At the vdW-DF level, Mg3Sc2Co2 (C2/m) shows a density of states within about 0.2 eV of the Fermi level of 0.709 states/eV per atom.
At the HSE level, InGa4AlN6 (P3) (-1% uniaxial strain along [0001]) shows a theoretical smallest direct gap of 3.052 eV and a median energy of the optical transitions of 8.972 eV.